Calculated properties

Q: What does r2SCAN ΔSCF on r2SCAN+rVV10 geometries give for a C atom (bonded to O and Co, and to 3 Ru of the surface) of intact adsorbed Co(CO)3(NO) on adsorbate-free Ru(0001) (coverage 0.99 per nm²) (remark: its lab check passed, but had no case like this; partly dissociated, with a bond stretched by over 18%)?
A: The EB(C 1s) (EF = 0, calibrated to one experimental line) is 285.45 eV.

Task: estimate the HSE06 ΔSCF on r2SCAN+rVV10 geometries result for a C atom (in C5HF6O2; bonded to 3 F and C; one of 2 alike) of reacted hexafluoroacetylacetone (enol) (split into C5HF6O2 (on Ti) and H (on O)) on bare rutile TiO2(110) (coverage 0.87 per nm²) (remark: not checked against measurements; other products may be lower).
Answer: C 1s BE shift relative to the free Hhfac molecule (C bonded to 3 F and C), 2-atom average -1.01 eV

Task: estimate the G0W0@ωB97X-D3(BJ)//ωB97X-D3(BJ) result for gaseous GaMe2(tBu) (name: (tert-butyl)dimethylgallium) (remark: not checked against measurements).
Answer: ionization energy of occupied level 2, counted from the highest, degenerate levels grouped 9.8 eV, ionization energy of occupied level 3, counted from the highest, degenerate levels grouped 11.6 eV, ionization energy of occupied level 4, counted from the highest, degenerate levels grouped 13.0 eV, ionization energy of occupied level 5, counted from the highest, degenerate levels grouped 13.5 eV, ionization energy of occupied level 6, counted from the highest, degenerate levels grouped 13.8 eV and ionization energy of occupied level 7, counted from the highest, degenerate levels grouped 14.9 eV

Q: What does DFT (r2SCAN) give for a Ga atom (bonded to 5 O; 3.42 Å from the defect) at interstitial H (charge -1; as H on metal; nearest metals In at 1.8 Å, Ga at 2.5 Å, Zn at 2.7 Å, In at 3.0 Å and Ga at 3.1 Å) in amorphous In-Ga-Zn oxide (In:Ga:Zn = 3:2:1) (remark: not checked against measurements; a learned potential made the glass; usually not the lowest form at this charge; without the cell's charged background, about 0.2 eV higher per unit of positive charge; with the core hole its sign may differ)?
A: The initial-state Ga 1s core-level binding energy shift relative to the Ga average in the defect-free film is -0.20 eV and the ΔEB(Ga 1s, initial state) with respect to the same site in the defect-free cell is -0.39 eV.

Q: What does DFT (r2SCAN) give for Ru at the Ge position (Ru_Ge) in tetragonal GeO2 (net spin 2 μB at charge 0 and 1 μB at charge -1) (remark: such energies were too low in their lab check)?
A: The vertical excitation energy from the defect level to the CBM, initial charge state -1 is 0.91 eV and the vertical emission energy for radiative capture of a hole by the defect in charge state -1 is 1.59 eV.

Task: estimate the DFT (r2SCAN) result for P at a vacancy trap on the Si sublattice of Ni3Si (Pm-3m) (P next to 12 Ni).
Answer: lowest of the three local vibrational mode energies of P (host atoms fixed) 24 meV, energy quantum of the second-highest of the three localised phosphorus vibrations with the host held fixed 24 meV and highest of the three localised-mode energies of phosphorus (frozen host) 24 meV

Q: What does HSE06 on r2SCAN+rVV10 geometries give for an unsupported w-AlN(0001) film (P6_3mc, 6 cation layers) (2×2 cell, with 1 × (F⁻ added on the positive face and H⁺ added on the negative face) per 33 Å² cell, faces named by its polarization as cut) (remark: not checked against measurements; the film left that phase as it relaxed, and what it became depends on the search; sensitive to the arrangement of H)?
A: The vacuum level on the side the polarization points toward minus that on the opposite side is 3.92 eV.

Q: What does B3LYP-D4/C-PCM give for the transition structure of aqueous Sc-N bond scission by water in the ScF2(H2O)-NHSc(OH)2(H2O) cluster representing ScN (3 further explicit waters, in pure water, hydrolysis; at this point: Sc-N breaks and H transfer)?
A: The length of the Sc–N bond to the leaving group is 2.858 Å and the magnitude of the imaginary vibrational frequency is 151 1/cm.

Task: estimate the HSE06 on r2SCAN geometries result for an O atom (bonded to 2 In and 2 Zn; 3.49 Å from the defect) at interstitial H (charge -1; as H on metal; nearest metals Zn at 1.7 Å, Zn at 1.8 Å, In at 2.9 Å, Zn at 3.0 Å and Zn at 3.2 Å) in indium zinc oxide (amorphous, 1 In per 2 Zn) (remark: such values missed their lab check; a learned potential made the glass; usually not the lowest form at this charge).
Answer: C_Q (e²qQ/h) of ¹⁷O -1.28 MHz

Q: What does rev-vdW-DF2 give for I-precovered (5.9 atoms/nm²), Si-terminated C54-TiSi2(111) with adsorbed CH3 (1.36 nm² cell) (remark: the layer has a lower arrangement that the search missed)?
A: The minimum bond length from adsorbed-species carbon to surface silicon is 1.91 Å and the carbon–hydrogen bond length in the adsorbate is 1.10 Å.

Task: estimate the DFT (r2SCAN) result for an O vacancy near the interface of Hf0.5Zr0.5O2/SiO2 on Si(001) (1.1 Å into the amorphous Hf0.5Zr0.5O2 from interface 2, the first interface of SiO2 with Hf0.5Zr0.5O2, at a site bonded to 1 Hf + 2 Zr) (remark: one site in one model; a metastable level in HSE06; not converged with the cell's size; a lower structure may be missing; the same calculation in HSE06 missed its lab check).
Answer: (+2/+1) charge transition level above the Si VBM 0.57 eV

Q: What does HSE06 on r2SCAN+rVV10 geometries give for the 6-cation-layer CeO2(100) slab (fluorite, Fm-3m) in vacuum (with 1 × (3 O replaced by 2 N) on each face per 29 Å² cell) (remark: not checked against measurements; the k-mesh can miss a band edge)?
A: The IP (average of both sides) is 5.25 eV, the χ (mean of both faces) is 2.62 eV and the theoretical energy band gap (counting any surface states) is 2.63 eV.

Task: estimate the ωB97M-V/SMD//B3LYP-D4 result for the aqueous cleavage of the Si-Si bond of Si(OH)3-SiH2BH3⁻ (a cluster model of boron-doped silicon) by HF2⁻ (3 further explicit waters, etchant at 1 mol/L, associative path) (remark: this method missed its lab check; continuum solvation is poor at so high a charge).
Answer: ΔGRC relative to isolated reactants (T = 25 °C) 14.7 kJ mol⁻¹, Gibbs free energy of the first transition state (Si-F bond formation) relative to the separated reactants at 25 °C 59.5 kJ mol⁻¹, Gibbs energy of the addition intermediate at 25 °C measured from the isolated reactants 49.4 kJ mol⁻¹, G_rel(TS2) for Si-Si scission and H transfer (T = 25 °C, isolated reactants = 0) 124.8 kJ mol⁻¹ and ΔG of the product complex vs. separated reactants (25 °C) -113.3 kJ mol⁻¹

Q: What does DFT (r2SCAN) give for an O atom (bonded to 3 Ga; 3.02 Å from the defect) (the lower in coupling of 2 such) at an O vacancy with one H 2.0 Å away (charge -1; as H on metal; the missing O was bonded to 3 Ga; the metals nearest to the vacant site are Ga at 1.2 Å, Ga at 1.5 Å, Ga at 2.9 Å, Ga at 3.3 Å and Ga at 3.5 Å) in amorphous Ga-Zn oxide (Ga:Zn = 5:1) (remark: such values missed their lab check; a learned potential made the glass; metals trap two of the electrons; includes a lasting rearrangement of the glass)?
A: The C_Q (e²qQ/h) of ¹⁷O is 5.49 MHz and the EFG tensor asymmetry is 0.42.

Task: estimate the HSE06 on r2SCAN geometries result for a Zn atom (bonded to 3 O and 1 H; to 4 O without the defect; 1.92 Å from the defect) at an O vacancy holding two H (charge 0; as two H on metals; the missing O was bonded to 1 Ga and 3 Zn; nearest metals Zn at 2.0 Å, Ga at 2.2 Å, Zn at 2.3 Å, Zn at 2.3 Å and Ga at 3.3 Å) in gallium zinc oxide (amorphous, 1 Ga per 2 Zn) (remark: such values missed their lab check; a learned potential made the glass).
Answer: zinc-67 quadrupolar coupling C_Q 38.7 MHz

Task: estimate the rev-vdW-DF2 result for OOH adsorbed on Mo(110) already carrying 4.5 N(CH3)2 adsorbates per square nanometre (1.12 nm² cell).
Answer: minimum bond length from adsorbed-species oxygen to surface molybdenum 2.25 Å, O–O bond length in the adsorbate 1.46 Å and oxygen–hydrogen bond length in the adsorbate 1.04 Å

Task: estimate the DFT-PBEsol result for the band of the antisymmetric Hf-O stretch of OH bonded to two Hf (one mode per cell) at the reacting site after the step O-H* + HfI4 → O-HfI3* + HI on hydroxylated m-HfO2(-111) (2.3 terminal OH and 2.3 μ-OH per nm²) (1.3 nm² cell) (remark: not checked against measurements; the product may have lower forms; less sure, as it couples to atoms that were held; rough, from few k-points).
Answer: IIR per cell (in-plane, x + y) 110 km/mol

Q: What does transition-state theory on r2SCAN+rVV10 give for the etch step (*N)2(*NH)SiF + HF(g) + HF(g) → (*N)(*NH)SiF2 + *NH + HF(g) (HF breaking the Si-N back bond (to *N), with a second HF as the proton's relay) on amorphous Si3N4 with 4.3 NH2 and 4.3 NH per nm² (at the Si that starts bonded to F at 1.61, N at 1.70, N at 1.78 and N at 1.82 Å, whose 1.78 Å bond breaks, 1.16 nm² cell) (remark: this method missed its lab check on barriers; a higher saddle may lie on the way; a proton is already shared or passed in the adsorbed state; its edge-sharing tetrahedra may be unusually reactive; one patch of a glass that a learned potential made; one site of one small amorphous model; the surface is metastable, as it has a lower form)?
A: The decadic logarithm of the barrier-crossing rate constant in s⁻¹ from the adsorbed state at 25 °C is -14.4, the decadic logarithm of the barrier-crossing rate constant in s⁻¹ from the adsorbed state at 250 °C is -2.7 and the decadic logarithm of the barrier-crossing rate constant in s⁻¹ from the adsorbed state at 600 °C is 3.5.

Q: What does HSE06 on r2SCAN geometries give for an O atom (bonded to 2 In, 1 Ga and 1 Zn; 3.43 Å from the defect) at an O vacancy holding two H (charge +2; as one H on metal and a hydroxyl; the missing O was bonded to 4 In; nearest metals In at 2.1 Å, In at 2.3 Å, In at 2.3 Å, In at 2.6 Å and Ga at 3.5 Å) in In-Ga-Zn oxide (amorphous, 3:1:2 metal atomic ratio) (remark: such values missed their lab check; a learned potential made the glass)?
A: The C_Q (e²qQ/h) of ¹⁷O is 2.51 MHz.

Q: What does CCSD(T) with measured sublimation enthalpies and rev-vdW-DF2's formation energy of the solid give for the reaction Ti(N(CH3)2)4(g) + 1/2 Si2H6(g) → TiSi(s) + 4 CH3NCH2(g) + 7/2 H2(g)?
A: The change in enthalpy on reaction, ΔH, at 298 K is 4.05 eV.

Task: estimate the rev-vdW-DF2 result for TiCpCl3 adsorbed on Al-terminated Al3Ti(110) precovered with 8.6 Cl per nm² (1.4 nm² cell) (remark: the surface itself rearranges; an adsorbed state may be short-lived; may include a further rebuilding of the surface; the layer is metastable).
Answer: adsorbate net charge from Bader charge analysis -0.03 e, ΔWF on adsorption -0.55 eV and highest harmonic wavenumber of the adsorbate 3164 1/cm

Task: estimate the hybrid DFT (HSE06) result for an O vacancy near the interface of Al2O3 on Ga-terminated GaAs(001) (0.1 Å into the amorphous Al2O3 from interface 2, the lower cation-terminated (001) face of GaAs against Al2O3, at a site bonded to 1 Al + 2 Ga) (remark: one site in one model).
Answer: net spin moment of the cell at charge -1 1 μ_B, shortest Al-Ga distance across the vacancy in charge state -1 2.48 Å and largest Hirshfeld atomic magnetic moment, on Ga, in charge state -1 0.32 μ_B

Q: What does hybrid DFT (HSE06) give for the N-Bi pair (N_i–Bi_Si) in Si (net spin 1 μB at charge +1 and 0 μB at charge 0) (remark: such values missed their lab check)?
A: The Franck–Condon energy EFC in final charge state +1, from the ground-state geometry of initial charge state 0 is 0.31 eV, the Huang-Rhys parameter for charge state +1, from the relaxed geometry of charge state 0 is 35, the effective phonon energy at charge +1, +1/0 configuration coordinate is 9 meV, the Franck–Condon energy EFC in final charge state 0, from the ground-state geometry of initial charge state +1 is 0.42 eV, the Huang-Rhys parameter for charge state 0, from the relaxed geometry of charge state +1 is 21 and the effective phonon energy at charge 0, +1/0 configuration coordinate is 20 meV.

Q: What does r2SCAN + dilute-defect thermodynamics give for MoSi2 (I4/mmm) (0.2 at.% excess Si) (remark: this method missed its lab check on diffusion in compounds; a lower path may exist; uses lower magnetic states in which it wasn't relaxed; may not be converged with the cell's size)?
A: The effective diffusion activation energy, Mo vacancy mechanism, c direction, 300 °C, including vacancy formation and migration is 7.55 eV, the effective activation energy for diffusion along c via the Mo antisite-vacancy pair at 300 °C (formation + migration) is 13.72 eV and the total effective activation energy along c for diffusion by vacancy pairs (divacancies) at 300 °C, formation plus migration is 7.71 eV.

Task: estimate the r2SCAN ΔSCF on r2SCAN+rVV10 geometries result for a C atom (bonded to 3 H and C; one of 3 alike) of intact adsorbed tBuOH on Ir(111)-(2×2) with 0.25 ML of O in fcc sites (coverage 0.98 per nm²) (remark: not checked against measurements; the hole is probably overscreened in this small cell).
Answer: core-level C 1s binding-energy shift (relative to C bonded to 3 H and C in gaseous tBuOH, after adding the adsorbate-free surface's work function) -0.36 eV and final-state (screening) part of the C 1s shift (relative to C bonded to 3 H and C in gaseous tBuOH, after adding the adsorbate-free surface's work function) -1.58 eV

Q: What does PBEsol ΔSCF on r2SCAN+rVV10 geometries give for a surface Ti atom (bonded to 2 N, and to 3 O of the adsorbate; 1.4 Å above the adsorbate-free surface's top heavy atom) beside reacted O3 (split into HO2 (with H from the slab, on Ti) and O (on Ti)) on TiN(111) with a complete NH monolayer at the would-be N positions (coverage 1.08 per nm²) (remark: its lab check passed, but had no case like this; an idealized termination; its calibration, in a metal, may not carry over; other products may be lower)?
A: The EB(Ti 2p3/2) (EF = 0, calibrated to one experimental line) is 455.11 eV.

Q: What does RPBE on r2SCAN geometries give for the recoil ejection of ZnF from the surface of reconstructed amorphous InGaZnO4 with OH, plus 5.2 HF per nm² (kick along the outward normal to the group ZnF as a whole with ligands that it shared with its neighbours, which has 3 Zn-O, 1 Zn-F and 1 F-Zn bonds to the surface and whose Zn lies 3.80 Å below the highest atom, 1.16 nm² cell at 0 K) (remark: not checked against measurements; a learned potential made the glass)?
A: The unrelaxed binding energy of ZnF (cost of removal as a neutral unit, all atoms fixed) is 6.22 eV.

Task: estimate the RPBE//rev-vdW-DF2 result for SiHF2(a) → SiHF(a) + F(a) on CoSi2(110)-Co/Si (remark: not checked against measurements).
Answer: reaction energy for separately adsorbed reactants and products 0.42 eV

Task: estimate the rev-vdW-DF2 result for the reaction H2* → 2 H* on Co/Si-terminated CoSi(100) precovered with 13.7 Si per nm² (1.17 nm² cell) (remark: this method missed its lab check on clean surfaces' barriers; it binds differently on the clean surface).
Answer: transition-state energy relative to that on the clean surface, both referenced to the gas phase 0.79 eV

Task: estimate the hybrid DFT (HSE06) result for the H-Mg pair (H_i–Mg_C) in diamond (C) (net spin 1 μB at charge 0 and 0 μB at charge -1).
Answer: (0/-1) CTL above the VBM 2.03 eV and (0/-1) CTL below the CBM 3.27 eV

Task: estimate the PBE0-D3(BJ)//ωB97X-D3(BJ) result for the reaction of W(CH3)5Cl with HCl to form W(CH3)4Cl2 and CH4 in the gas phase (remark: the same calculation in ωB97M-V missed its lab check on activation energies).
Answer: activation enthalpy at 298 K relative to the separated reactants on the singlet surface 32.2 kJ mol⁻¹

Q: What does RPBE-D3//r2SCAN+rVV10 give for CO2 adsorbed on GaN(0001), with OH on three in four of the top Ga atoms and H2O on the rest (coverage 0.95 per nm², intact) (remark: not checked against measurements; the slab has an unscreened polarization field; the surface is metastable, as it has a lower form; at best metastable, as a reacted form is lower in r2SCAN+rVV10)?
A: The adsorption energy (negative if bound) is -0.23 eV.